| crystal | symmetry | system | theory | remark | result |
|---|---|---|---|---|---|
| α-cristobalite SiO2(101) with 4.9 single silanols per nm² | - | gain peak (mostly the O-H stretch of weakly hydrogen-bonded OH bonded to Si) in the infrared difference spectrum (after less before, reacting groups only, field normal to the surface, 20 cm-1 line width) of the step O-SiMe3* + SiCl4 → O-SiCl3* + SiMe3Cl (earlier: SiMe3(NMe2) binds at O-H and loses NMe2 as HNMe2), 1.6 nm² cell | r²SCAN+rVV10 | such values missed their lab check in r2SCAN+rVV10; the product may have lower forms | harmonic vibrational frequency 3749 cm^-1 |
| HfO2 | Pca21 | N on O's site next to N on O's site, charge -1, spin 1/2, on the O site with 3 Hf at a mean 2.10 Å and the O site with 4 Hf at a mean 2.18 Å, about C1 symmetry, nucleus: Hf with 2 N at 2.10 to 2.15 Å and 5 O at 2.12 to 2.21 Å, 2.1 Å from the atom with the most spin | PBEsol on HSE06 geometries | this charge is never the stable one; the electron may be partly the host's own; the isotropic part lacks core polarization | ¹⁷⁷Hf Fermi contact hyperfine interaction -25.3 MHz; dipolar ¹⁷⁷Hf hyperfine coupling constant T (A∥ = a_iso + 2T) -0.26 MHz |